HSE predicts that Al on Si's site next to interstitial H in Si2N2O (Cmc21) (charge -1, spin 1/2, about C1 symmetry, nucleus: N with 3 Si at 1.71 to 1.74 Å, 2.55 Å from the atom with the most spin) (remark: this charge is never the stable one) has a net p spin on the atom (in its PAW sphere) of 0.021 electrons.
PBE0-D3(BJ)//ωB97X-D3(BJ) predicts that the gas-phase dissociative electron attachment e⁻ + GaH2(SiMe3) → GaH2⁻ + SiMe3 (remark: not checked against measurements) has a thermochemical threshold energy at 0 K of 1.74 eV.
GGA-PBEsol predicts that wurtzite AlN with Sb on 16.7% of the cation sites (stress-free, one quasi-random Al40Sb8N48 cell) (remark: the gap is narrow, which makes responses unsure) has a longitudinal sound speed along c at open circuit of 8.61 km/s.
rev-vdW-DF2 gives the reaction AlBrCl3* → AlCl3* + Br* on Al/Sc-terminated Al3Sc(111) a Al-Br distance in the transition state (breaking bond) of 2.53 Å, a magnitude of the transition state's imaginary frequency (rigid slab) of 80 cm-1, a net Bader charge on the adsorbate in the transition state of -0.94 e and a zero-point correction to the forward barrier of -0.01 eV.
r2SCAN-D4//ωB97X-D3(BJ) predicts that the gas-phase dissociative electron attachment e⁻ + Ti(CH2SiMe3)Cl3 → TiCl3⁻ + CH2SiMe3 (remark: not checked against measurements) has a thermochemical threshold energy at 0 K of 0.63 eV.
harmonic transition-state theory on optB88-vdW//rev-vdW-DF2 gives the reaction SiH4* → SiH3* + H* on Mo(110) precovered with 8.0 O per nm² (1.12 nm² cell) (remark: the same calculation in rev-vdW-DF2 missed its lab check on clean surfaces' barriers; the layer rearranges into a higher form than its reference, and a lower one may exist) a log10 of the reaction probability per collision from the gas (300 °C, if the layer doesn't block it) of 0.0.
GGA-PBEsol gives polar orthorhombic (Pca21) HfO2 with Al on 6.25% of the cation sites and Nb on 6.25% of the cation sites (stress-free, one quasi-random Hf28Al2Nb2O64 cell) (remark: not checked against measurements) a mean optical permittivity of 5.19.
GGA-PBEsol gives InP (F-43m) (in uniaxial strain normal to (100), lateral lattice held) (remark: not checked against measurements) an ideal strength in uniaxial strain (first peak of the true stress) of 18.1 GPa and an engineering tensile strain at the peak stress of 39 %.
PBE0-D3(BJ)//ωB97X-D3(BJ) gives the gas-phase dissociative electron attachment e⁻ + Rh(allyl)(CO) → Rh(allyl)⁻ + CO (remark: not checked against measurements) a thermochemical threshold energy at 0 K of 1.84 eV.
ωB97M-V/SMD//B3LYP-D4 predicts that the second intermediate in the aqueous oxidation of the Ge-Si bond of GeH(SiH3)(OH)-SiH3 (a cluster model of SiGe) by H2O2 (3 further explicit waters, etchant at 1 mol/L, multistep oxidation; at this point: with the bond broken and nothing in its place) has an intrinsic atomic orbital charge on the central Ge of 0.02 e and an intrinsic atomic orbital charge on the leaving Si of 1.01 e.
HSE06 on r2SCAN+rVV10 geometries predicts that an unsupported 8-cation-layer (101) slab cleaved from ferroelectric o-HfO2 (Pca21) (polar axis c, with 1 × (OH⁻ added on the positive face and H⁺ added on the negative face) per 36 Å² cell) (remark: not checked against measurements; sensitive to the arrangement of H) has a vacuum level at the polarization's positive face minus that at its negative face of 0.28 eV and a change in ionisation energy from the bare film (from the bulk band edge, mean of both faces) of -0.55 eV.
r2SCAN+rVV10 gives zinc blende ZnO co-doped with 25% Li and 25% Sc on the cation sites (stress-free, one quasi-random Zn24Li12Sc12O48 cell) (remark: not checked against measurements) a lattice constant a of 4.570 Å.